formula, symmetry, system, functional, remark, result
C17H10N5O8Te4, "P-1, triclinic", -, HSE06+D3(BJ), doubtful: the cell isn't fully relaxed, lowest optical phonon frequency at Γ (imaginary shown as negative) 21.89 cm⁻¹
GeAs4S7, P-3m1, on the lattice of GeSb4S7, GLLB-SC, doubtful, directionally averaged hole effective mass (harmonic mean) 1.080 m₀
Ru2Y3Zn4, "C2/m, monoclinic", "+3% biaxial strain in the (001) plane, other dimensions held", r²SCAN+D3(BJ)+SOC, -, "near-Fermi-level density of states (DOS, window half-width ≈ 0.2 eV) 0.620 states/eV per atom"
InPt2U, "I4/mmm, tetragonal", "+3% biaxial strain in the (001) plane, other dimensions held", PBEsol+SOC, -, "near-Fermi-level density of states (DOS, window half-width ≈ 0.4 eV) 1.584 states/eV per atom; largest local magnetic moment (spin contribution) 0.979 μB; magnitude of the largest atomic orbital magnetic moment 1.190 μB"
C36H22Br3N10, P-1, at 0.5 GPa, r²SCAN+D4, -, largest local magnetic moment (spin contribution) 0.097 μB
IrRb4S4, "C2/m, monoclinic", -, PBEsol+SOC, not the ground state, "near-Fermi-level density of states (DOS, window half-width ≈ 0.2 eV) 0.549 states/eV per atom; largest local magnetic moment (spin contribution) 1.204 μB; magnitude of the largest atomic orbital magnetic moment 0.311 μB"
CdHg3S3Se3Zn2, "Cm, monoclinic", -, MACE-MPA-0 (machine-learned potential), -, lowest optical phonon frequency at Γ (imaginary shown as negative) 19.31 cm⁻¹
Hf2O5Ti, "Cmc21, orthorhombic", -, DFT-r2SCAN, -, volume per atom 13.7 Å³/atom
KLiTlBi, R3m, -, PET-OMAD-S (machine-learned potential), -, formation energy per atom -0.33 eV/atom
AlMg4Pt3, "P4/mmm, tetragonal", -, vdW-DF-cx, doubtful: it includes the strain energy of another functional's geometry, formation energy per atom -0.65 eV/atom
HfReSe4, "Cmmm, orthorhombic", -, DFT (LDA), doubtful: it includes the strain energy of another functional's geometry, formation energy per atom -0.46 eV/atom
BiO6OsSr2, "R-3, rhombohedral", on the lattice of Ba2OsBiO6, DFT-PBEsol, -, G_VRH 41.72 GPa; VRH Young's modulus 110.2 GPa; C11 178.2 GPa; C12 84.77 GPa; C13 62.71 GPa; C33 151.2 GPa